Within MACE-MPA-0 (machine-learned potential), PdAg4Sn (#12) (remark: without LO-TO splitting) is found to have a highest zone-center phonon frequency of 147 cm-1.

TlSbF6 (#12) was studied in PBEsol (remark: without LO-TO splitting), where its highest zone-center phonon frequency equals 611 cm-1.

PdZnIn4 (#123) was studied in PBEsol (remark: without LO-TO splitting), where its highest zone-center phonon frequency equals 171 cm-1.

Within PBEsol, Pb4SnSe2Te3 (#8) (remark: without LO-TO splitting) is found to have a highest zone-center phonon frequency of 122 cm-1.

Within MACE-MPA-0 (machine-learned potential), ZrPt7Si2 (I4/mmm) (remark: without LO-TO splitting) is found to have a highest zone-center phonon frequency of 376 cm-1.

Within SevenNet-l3i5 (machine-learned potential), Cr3Ru (#123) (remark: doubtful: it relaxed to a cell whose proportions differ from the given one's by over 8%; without LO-TO splitting) is found to have a highest zone-center phonon frequency of 298 cm-1.

TiSi2C3 (#44) was studied in PET-OMat-S+D3(BJ) (machine-learned potential) (remark: without LO-TO splitting), where its highest zone-center phonon frequency equals 794 cm-1.

La2Ni2Ag (#127) was studied in SevenNet-0 (machine-learned potential) (remark: without LO-TO splitting), where its highest zone-center phonon frequency equals 138 cm-1.

Within PBEsol, RbAuSeS2 (#15) (remark: without LO-TO splitting) is found to have a highest zone-center phonon frequency of 354 cm-1.

In2Al2BAs5 (#160) was studied in PBEsol (remark: without LO-TO splitting), where its highest zone-center phonon frequency equals 615 cm-1.

Sr6InAl (I4/mmm) was studied in PBEsol (remark: without LO-TO splitting), where its highest zone-center phonon frequency equals 163 cm-1.

MnFe2Ni (P-6m2) was studied in PET-OMat-S (machine-learned potential) (remark: without LO-TO splitting), where its highest zone-center phonon frequency equals 286 cm-1.

Within SevenNet-l3i5 (machine-learned potential), MgTi4N5 (#71) (remark: without LO-TO splitting) is found to have a highest zone-center phonon frequency of 581 cm-1.

NaBaAgSnSe4 (I-4) was studied in PBEsol+D3(BJ)+SOC (remark: without LO-TO splitting), where its highest zone-center phonon frequency equals 239 cm-1.

Within PBEsol, Ta5RhPt4 (#123) (remark: without LO-TO splitting) is found to have a highest zone-center phonon frequency of 206 cm-1.

Cs2MgSnTe4 (#121) was studied in PBEsol (remark: without LO-TO splitting), where its highest zone-center phonon frequency equals 244 cm-1.

Within PET-OMat-S (machine-learned potential), Cs2KI3 (#164) (remark: without LO-TO splitting) is found to have a highest zone-center phonon frequency of 101 cm-1.

Within PBEsol, RhCoCuAl3 (#38) (remark: without LO-TO splitting) is found to have a highest zone-center phonon frequency of 359 cm-1.

Within PBEsol, Sc3As2S (P-3m1) (remark: without LO-TO splitting) is found to have a highest zone-center phonon frequency of 305 cm-1.

In2HfSiO7 (#8) was studied in SevenNet-l3i5+D3(BJ) (machine-learned potential) (remark: without LO-TO splitting), where its highest zone-center phonon frequency equals 1009 cm-1.

Within MACE-MPA-0 (machine-learned potential), Ag3Br2Cl2 (#2) (remark: without LO-TO splitting) is found to have a highest zone-center phonon frequency of 218 cm-1.

V4In2CN (#164) was studied in r2SCAN (remark: without LO-TO splitting), where its highest zone-center phonon frequency equals 673 cm-1.

LaAu2Ag2 (#139) was studied in PBEsol (remark: without LO-TO splitting), where its highest zone-center phonon frequency equals 154 cm-1.

Zr2TiNb2N5 (#107) was studied in PBEsol (remark: without LO-TO splitting), where its highest zone-center phonon frequency equals 627 cm-1.

Within PBEsol, Hf6In2S (#225) (remark: without LO-TO splitting) is found to have a highest zone-center phonon frequency of 405 cm-1.

Within PBEsol, Y5CuTe4 (#87) (remark: without LO-TO splitting) is found to have a highest zone-center phonon frequency of 181 cm-1.

Within PBEsol, Co4Cu3 (#166) (remark: without LO-TO splitting) is found to have a highest zone-center phonon frequency of 312 cm-1.

Sc7Co2S2 (#44) was studied in PET-OMat-S (machine-learned potential) (remark: without LO-TO splitting), where its highest zone-center phonon frequency equals 284 cm-1.

YTeBr (#59) was studied in rVV10 (remark: without LO-TO splitting), where its highest zone-center phonon frequency equals 190 cm-1.

Within PET-OMAD-S (machine-learned potential), BaCa4Zn (P4/mmm) (remark: without LO-TO splitting) is found to have a highest zone-center phonon frequency of 168 cm-1.

BaScZn2 (P4/mmm) was studied in PET-OMAD-S (machine-learned potential) (remark: without LO-TO splitting), where its highest zone-center phonon frequency equals 186 cm-1.

CrFeSi (#216) was studied in PBEsol (remark: without LO-TO splitting), where its highest zone-center phonon frequency equals 395 cm-1.